The N<sub>O</sub> defect in alpha-aluminum oxide (R-3c) (charge 0, spin 1/2, about C2 symmetry, nucleus: O with 4 Al at 1.85 to 1.98 Å, 2.73 Å from the atom with the most spin, mean of 2 alike) was studied in PBEsol on HSE06 geometries, where its isotropic ¹⁷O hyperfine coupling a equals -1.18 MHz, its axial ¹⁷O hyperfine coupling b (A∥ = a + 2b) equals -3.12 MHz, its quadrupole coupling eQVzz/h of ¹⁷O equals 2.26 MHz and its net spin on the atom (in its Voronoi cell) equals 0.017 electrons.
Within transition-state theory on HSE06-D3(BJ)//r2SCAN+rVV10, tetrakis(dimethylamido)molybdenum adsorbed on a full inhibitor layer of (dimethylamino)trimethylsilane (bound by SiMe3(NMe2) + H* → SiC3H9* + C2H7N; 2.8 per nm²) on amorphous SiO2 with 4.1 OH per nm² (1.45 nm² cell, gas at 10 Pa) (remark: not checked against measurements; one patch of a glass that a learned potential made; the slab has a lower form; with estimated vibrations) is found to have a log10 of the equilibrium fractional coverage by the intact molecule, ignoring reactions (250 °C) of -10.0.
A Ga atom (bonded to 4 O at 1.83 to 1.93 Å) in amorphous InGaZnO<sub>4</sub> with a low mass density of 4.75 g cm⁻³ (defect-free quenched configuration #3) was studied in HSE06 on r2SCAN geometries (remark: such values missed their lab check; a learned potential made the glass; the sign means little, as η is near 1), where its quadrupole coupling C_Q of ⁷¹Ga equals 23.4 MHz.
chlorine transfer to the surface (Al(CH<sub>3</sub>)<sub>2</sub>Cl* → Al(CH<sub>3</sub>)<sub>2</sub>* + Cl*) on θ-CuAl<sub>2</sub>(001) with Al termination and an initial Cu adatom density of 21.9 nm⁻² (periodic surface cell of 1.46 square nanometres) was studied in harmonic transition-state theory on RPBE//rev-vdW-DF2 (remark: the surface itself rearranges; the layer rearranges into a lower form than its reference; an adsorbed state may be short-lived; it may split as it lands; the layer has a lower arrangement that the search missed; the barrier may be too high, as the path starts above the reactants' lowest state; counts from the reactant's rearranged layer; the top may be too high, as its layer is in a higher form than the reactant's; the layer is metastable), where its log10 of the forward rate constant in s⁻¹ (200 °C) equals 1.4, its log10 of the forward rate constant in s⁻¹ (300 °C) equals 3.5 and its log10 of the forward rate constant in s⁻¹ (400 °C) equals 4.9.
Within r2SCAN+rVV10, a wurtzite-phase AlN (0001) layer between two grounded Ti-terminated TiC (111) contacts (NaCl-type TiC strained onto a film of 8 cation planes, sharp-interface monodomain model, first plane at the tail of the polarization vector) (remark: not checked against measurements) is found to have a density of states at the Fermi level in cation plane 1 of 0.0081 per eV per cation, a density of states at the Fermi level in cation plane 2 of 0.00057 per eV per cation, a density of states at the Fermi level in cation plane 3 of 5.5e-05 per eV per cation, a density of states at the Fermi level in cation plane 4 of 9e-06 per eV per cation, a density of states at the Fermi level in cation plane 5 of 3.5e-05 per eV per cation and a density of states at the Fermi level in cation plane 6 of 0.00055 per eV per cation.
Within one-shot HSE06 on r2SCAN+rVV10 orbitals and geometries, a free-standing (100) film of 6 cation layers cut from polar orthorhombic (Pca21) HfO2 (polar axis c, with 2 H2O taken up on each face per 25 Å² cell) (remark: not checked against measurements; sensitive to the arrangement of H) is found to have a change in ionisation energy from the bare film (from the bulk band edge, mean of both faces) of -1.81 eV.
Within B2GP-PLYP-D3(BJ)//ωB97X-D3(BJ), the splitting of a free RuO<sub>2</sub> molecule into neutral RuO and O fragments (remark: not checked against measurements) is found to have a bond dissociation energy at 0 K of 5.58 eV.
chlorine at the symmetric [-111] tilt boundary Σ7 (321) of fcc rhodium (sitting substitutionally on Rh positions, solute excess counted as 1.23 solute atoms per nm²) was studied in r2SCAN + Landauer transport (remark: this method missed its lab check on pure metals' clean boundaries; may not be converged), where its specific resistance added to the clean boundary's equals 0.019 fΩ m², its specific resistance equals 0.523 fΩ m², its mean electron reflection probability equals 54.7 % and its Landauer conductance per area equals 1.047 ×10¹⁵ S/m².
The reaction SiH3CH3(g) → SiH2CH3* + H* (dissociative adsorption; SiH2CH3 goes to the C atom and H to the Si atom) at an atom of a step's edge and a top atom bonded to it (bare Si and bare C) on otherwise hydrogen-terminated 4H-SiC(000-1) surface with steps one bilayer high (2.62 nm² simulation cell) was studied in transition-state theory on ωB97M-V//r2SCAN+rVV10 (remark: r2SCAN+rVV10 missed its lab check on barriers), where its log10 of the rate of crossing the barrier in s⁻¹ (from the gas at 1 Torr, per free site, 1100 °C) equals 2.2, its log10 of the rate of crossing the barrier in s⁻¹ (from the gas at 1 Torr, per free site, 1350 °C) equals 2.2, its log10 of the rate of crossing the barrier in s⁻¹ (from the gas at 1 Torr, per free site, 1600 °C) equals 2.2, its log10 of the rate constant of crossing the barrier in s⁻¹ (from the adsorbed state, 1100 °C) equals 10.6, its log10 of the rate constant of crossing the barrier in s⁻¹ (from the adsorbed state, 1350 °C) equals 10.8 and its log10 of the rate constant of crossing the barrier in s⁻¹ (from the adsorbed state, 1600 °C) equals 10.9.
Within LC-ωPBE-D3(BJ)/SMD//B3LYP-D4 with no outer waters, the aqueous conversion of [Zn(C3H4N2)(H2O)5]²⁺ (octahedral, singlet, ligand bound by 1 ring N, protonated at ring N) to [Zn(C3H4N2)(H2O)4]²⁺ (trigonal bipyramidal, singlet, ligand bound by 1 ring N, protonated at ring N) (balanced by liquid water; ligand, in any protonation state: imidazole) (remark: not checked against measurements) is found to have a standard Gibbs energy change at 25 °C of -5.6 kJ/mol.
Within rev-vdW-DF2, the band of the Si-H stretch of SiH bonded to three Si (one mode per cell) at the reacting site before the step BH3(g) + H* → BH2* + H2(g) (at a surface Ge atom next to Si) on Si(001)-(2×1):H surface (slab model with a cell area of 2.4 nm²) (remark: not checked against measurements) is found to have an infrared intensity (per cell, field normal to the surface) of 17 km/mol.
An H atom (of a hydroxyl; nearest O at 1.012 and 2.56 Å; its O has Ga at 1.88 Å (which has 5 O), Ga at 1.92 Å (5 O)) at interstitial H (charge -1; as a hydroxyl; nearest metals Ga at 2.0 Å, Ga at 2.5 Å, Ga at 2.5 Å, Ga at 3.1 Å and Ga at 3.7 Å) in a-Ga<sub>2</sub>O<sub>3</sub> was studied in LAK on r2SCAN geometries (remark: such values missed their lab check, which had only other elements; a learned potential made the glass; metals trap two of the electrons, and in HSE06 such forms are almost never as stable as charge +1), where its quadrupole coupling C_Q of ²H equals 0.187 MHz and its field-gradient asymmetry η equals 0.08.
Within LDA on r2SCAN+rVV10 geometries, an unsupported (-111) nanosheet comprising 2 cationic layers of m-ZrO<sub>2</sub> (P21/c) (zero adsorbate coverage) (remark: not checked against measurements) is found to have a surface energy (mean of both faces) of 1.27 J/m², an energy relative to the bulk monoclinic (P21/c) phase of 877.4 meV per cation and a magnitude of the difference between its faces' vacuum levels of 0.00 eV.
the reaction MoHCp(CO)3(g) → Mo(s) + 5/2 C2H2(g) + 3 CO(g) + 1/2 H2(g) was studied in optB88-vdW//rev-vdW-DF2 (remark: this method missed its lab check, putting depositions too far uphill), where its electronic reaction energy equals 7.92 eV, its reaction free energy with each gas at 1 bar (200 °C) equals 3.86 eV, its reaction free energy with each gas at 1 bar (300 °C) equals 3.10 eV and its reaction free energy with each gas at 1 bar (400 °C) equals 2.34 eV.
S in fcc Ir at the Σ = 11 symmetric tilt boundary, GB plane (113), rotation axis [1-10] (0.86 nm² per solute atom) was studied in r²SCAN (remark: only its sign was checked against measurements), where its Rice-Wang change in the work of separation per solute atom (negative if embrittling) (solute left where the cleavage finds it) equals -4.07 eV and its change in the work of separation per area (solute left where the cleavage finds it) equals -0.76 J/m².
Within RPBE, the jump of one matrix aluminum atom into an adjacent vacant aluminum site in Cu<sub>3</sub>Al (Pmmn) (migration vector (-0.5, -0.5, -0.33) in lattice coordinates, length 3.63 Å, a < b setting) (remark: not checked against measurements) is found to have an energy barrier of 2.71 eV.